Simulation summary

a test of r2SCAN+U's magnetic order (no splitting calculated) gives V₃As₂O₉ (P2₁, No. 4) a HSE06-calculated average altermagnetic (AM) splitting of opposite-spin bands of 0.000 eV.
a test of r2SCAN's magnetic order (no splitting calculated) predicts that FeSe (iron selenide) (P4₂/mnm, No. 136) has a HSE06-calculated average altermagnetic (AM) splitting of opposite-spin bands of 0.000 eV.
a test of r2SCAN+U's magnetic order (no splitting calculated) predicts that Fe₇O₈ (P1̄, No. 2) (remark: not an altermagnet) has a HSE06-calculated average altermagnetic (AM) splitting of opposite-spin bands of 0.000 eV.
a test of r2SCAN's magnetic order (no splitting calculated) gives AlOsO₄ (P4̄2₁m, No. 113) (remark: not an altermagnet) a HSE06-calculated average altermagnetic (AM) splitting of opposite-spin bands of 0.000 eV.
a test of r2SCAN's magnetic order (no splitting calculated) predicts that CrVBO₅ (C2/c, No. 15) (remark: not an altermagnet) has a HSE06-calculated average altermagnetic (AM) splitting of opposite-spin bands of 0.000 eV.
a test of r2SCAN's magnetic order (no splitting calculated) predicts that SrMoN₂ (Pna2₁, No. 33) (remark: not an altermagnet) has a HSE06-calculated average altermagnetic (AM) splitting of opposite-spin bands of 0.000 eV.
a test of r2SCAN+U's magnetic order (no splitting calculated) gives CuBeO2 (Pna21) (remark: not an altermagnet) a HSE06-calculated average altermagnetic (AM) splitting of opposite-spin bands of 0.000 eV.
a test of r2SCAN's magnetic order (no splitting calculated) predicts that Cu₂P₂O₇ (copper pyrophosphate) (Fdd2, No. 43) has a HSE06-calculated average altermagnetic (AM) splitting of opposite-spin bands of 0.000 eV.
hybrid DFT (HSE06) gives ScOsO₄ (P4̄2₁m, No. 113) a HSE06-calculated average altermagnetic (AM) splitting of opposite-spin bands of 0.109 eV.
a test of r2SCAN+U's magnetic order (no splitting calculated) predicts that Yb₂CuGe₄O₁₂ (P1̄, No. 2) (remark: not an altermagnet) has a HSE06-calculated average altermagnetic (AM) splitting of opposite-spin bands of 0.000 eV.
a study of an altermagnet's splitting in HSE06 (with r2SCAN+U's k-mesh correction) gives CoF₃ (cobalt trifluoride) (I4₁/a, No. 88) (remark: from a coarse k-mesh) a HSE06-calculated average altermagnetic (AM) splitting of opposite-spin bands of 0.054 eV.
a test of r2SCAN's magnetic order (no splitting calculated) gives ZrTcO₄ (P2/c, No. 13) (remark: not an altermagnet) a HSE06-calculated average altermagnetic (AM) splitting of opposite-spin bands of 0.000 eV.
a test of r2SCAN's magnetic order (no splitting calculated) gives GdCuO₂ (R3̄m, No. 166) (remark: not an altermagnet) a HSE06-calculated average altermagnetic (AM) splitting of opposite-spin bands of 0.000 eV.
hybrid DFT (HSE06) predicts that Ba₂Mn₂O₅ (C2, No. 5) has a HSE06-calculated average altermagnetic (AM) splitting of opposite-spin bands of 0.047 eV.
a test of r2SCAN+U's magnetic order (no splitting calculated) gives Ni₃O₄ (Cmmm, No. 65) (remark: not an altermagnet) a HSE06-calculated average altermagnetic (AM) splitting of opposite-spin bands of 0.000 eV.
hybrid DFT (HSE06) predicts that Mn(NO₃)₂ (manganese nitrate) (Pa3̄, No. 205) has a HSE06-calculated average altermagnetic (AM) splitting of opposite-spin bands of 0.006 eV.